Compound  Space group  Case  Method  Remark  Result
substitutional O replacing the dangling-bond N of the Ga3 back-bonded site near the Al2SiO5–GaN(0001) interface  -  1.3 Å into the GaN from interface 2, the N face, (000-1), of GaN against Al2SiO5  hybrid DFT (HSE06)  one site in one model; shallow levels aren't counted  stable charge state across the GaN band gap 0.00 e
TiAlN2  I41/amd  one S atom captured by the Ti monovacancy  RPBE on rescaled r2SCAN geometries  not checked against measurements; the small cell strains the interstitial, raising its energy; the lone vacancy reconstructs, with one Al atom moved from its own site to a site of Ti  log10 of the vacancy-to-host-atom ratio at which half of the sulfur is trapped at 100 °C -16.9; log10 of the vacancy-to-host-atom ratio at which half of the sulfur is trapped at 400 °C -9.3; log10 of the vacancy-to-host-atom ratio at which half of the sulfur is trapped at 800 °C -5.8
hydrogenated amorphous carbon (a-C:H) with 36% H (modelled as C96H54)  -  reaction C=C + HCl → C(Cl)-CH of one molecule with one C=C bond, at one 1.34 Å bond picked for a low transition state, with the attacked C bonded to 3 C, and the double bond's other C to 1 H and 2 C at angles of 119° and 126° to the bond  PBE0-D3(BJ) on r2SCAN+rVV10 geometries  the glass is a bond-switching model  theoretical Γ-point band gap of the cell before the molecule is introduced 4.30 eV; theoretical Eg (supercell, Γ, pre-reaction complex) 4.22 eV; theoretical Eg (Γ point, TS) 2.03 eV; theoretical supercell band gap at Γ in the product state 4.32 eV
ligand redistribution MoOF4(g) + BCl3(g) → MoOClF3(g) + BCl2F(g)  -  -  PBE0-D3(BJ)//ωB97X-D3(BJ)  not checked against measurements  enthalpy of the singlet transition state for step 2 of 2 relative to the separated reactants at 298 K 13.2 kJ/mol
amorphous Ta2O5 network  -  reaction Ta-O + CH3OH → Ta-OCH3 + H-O of one molecule with one Ta-O bond, at one 1.9 Å bond picked for a low transition state, with the attacked Ta bonded to 6 O, and the leaving O to 2 Ta at an angle of 130° to the bond, with the molecule beside it, before it reacts  r2SCAN+rVV10  a learned potential made the glass; other bonds change too  q_Bader(attacked Ta) 2.96 e; net atomic charge of the leaving O from Bader analysis -1.15 e; AIM charge on the oxygen atom from the reactant molecule -1.22 e; partial charge (Bader) on the transferred H 0.65 e
amorphous InGaZnO4 (cooled at 270 K/ps)  -  In atom (neighbours O at 2.09, 2.16, 2.21, 2.24 and 2.25 Å; H at 1.97 Å; nearest metal In at 3.19 Å; 1.97 Å from the defect) at an O vacancy with one H 3.7 Å away (charge 0; as H on metal; the missing O was bonded to 2 In and 1 Ga; the metals nearest to the vacant site are In at 2.0 Å, Zn at 2.2 Å, Zn at 2.6 Å, Zn at 2.7 Å and Ga at 2.9 Å)  LAK on r2SCAN geometries  a learned potential made the glass; it may ionize in a larger cell  Ns↑ − Ns↓ in the atom's PAW sphere 0.001 electrons; p component of the local spin magnetization in the PAW sphere 0.003 electrons; l = 2 spin population in the atom's PAW augmentation sphere 0.002 electrons
CH3C(CH2)OH adsorbate on Al/Cu-terminated η2-CuAl(001) slab (axes b < c < a)  -  -  rev-vdW-DF2  -  smallest bond length between C of the adsorbate and Al of the surface 2.04 Å; smallest bond length between O of the adsorbate and Al of the surface 1.94 Å; longest carbon-carbon bond length in the adsorbate 1.53 Å; carbon–oxygen bond length in the adsorbate 1.55 Å
yttrium-doped HfO2 in the polar Pca2_1 phase, Y on 6.25% of cation sites with compensating V_O on 1.56% of O sites  -  (001) film at -2% biaxial strain, one quasi-random Hf30Y2O63 cell, uniform polarization reversal through the tetragonal structure  r2SCAN+rVV10  this method missed its lab check; real films switch at far lower fields  Ec (intrinsic, max. path slope, forward) 15.7 MV/cm; intrinsic coercive field for backward switching, from the steepest slope of the energy path 11.1 MV/cm
c-indium(III) oxide  -  Zn_{In}-Hf_{In} complex, charge +1, spin 1/2, on the In site with 6 O at a mean 2.19 Å and the In site with 6 O at a mean 2.19 Å, about C1 symmetry, nucleus: O with 1 Zn at 2.08 Å and 3 In at 2.24 to 2.43 Å, with the most spin  hybrid DFT (HSE06)  a lower, rearranged state exists  ¹⁷O HFC principal value Aii (lowest in magnitude) 33.6 MHz; oxygen-17 hyperfine interaction tensor eigenvalue with the middle absolute value 34.5 MHz; ¹⁷O HFC principal value Aii (greatest in magnitude) -209 MHz; core-polarization contribution to the ¹⁷O isotropic hyperfine coupling constant 71.1 MHz
SiO2/Si(111)  -  O atom (bonded to 2 Si at 1.63 to 1.64 Å with an angle of 150°; 0.0 Å from the defect's centre; 4.2 Å into the amorphous SiO2 from the interface) at an O dangling bond (backed by one Si) (charge +1; 4.2 Å into the amorphous SiO2 from the interface) in a stack  HSE06 ΔSCF  atoms' shifts narrowly missed their lab check; one small model of the interface; atoms move off their sites; the defect has rebonded away from its first site; not converged with the cell's size  O 1s BE shift (reference: mean peak position inside the amorphous SiO2, defect absent) 0.13 eV
diamond(100)-(2×1), with one H on each dimer atom  -  etch step (*C)2(*CH)CH + HCl(g) → (*C)(*CH)CHCl + *CH (HCl breaking the C-C back bond), 1.01 nm² cell  transition-state theory on HSE06-D3(BJ)//r2SCAN+rVV10 with a ωB97M-V cluster correction  r2SCAN+rVV10 missed its lab check on barriers  log10 of the elementary-step rate per free surface site in s⁻¹ from the gas at p = 1 Torr and T = 25 °C -69.5; log10 of the elementary-step rate per free surface site in s⁻¹ from the gas at p = 1 Torr and T = 250 °C -38.6; log10 of the elementary-step rate per free surface site in s⁻¹ from the gas at p = 1 Torr and T = 600 °C -22.1; log10 of the rate constant in s⁻¹ for reaction from the adsorbed state at 25 °C -63.1
fluorinated wurtzite ZnO(10-10), with 11.9 F per nm²  -  C atom (bonded to 3 H and C) of intact adsorbed EtSH, coverage 0.75 per nm²  r2SCAN on r2SCAN+rVV10 geometries  the surface is metastable, as it has a lower form; a bond of the surface opens  ground-state partial charge on C from Bader analysis -0.01 e; net Bader charge of the core-ionized carbon atom, core-hole charge included -1.12 e; Bader electrons gained by the adsorbate upon core-hole creation (overestimates the charge transfer) 0.11